Calculated properties

At the PET-OMat-S (machine-learned potential) level, Ca3La2 [#166] (at 6 GPa) (remark: without LO-TO splitting) shows a top zone-centre optical mode of 201 cm^-1.